First-principles data

With r2SCAN, we obtain for MgPd3Pt2 (P2_1/m) an E_f of -0.35 eV atom⁻¹.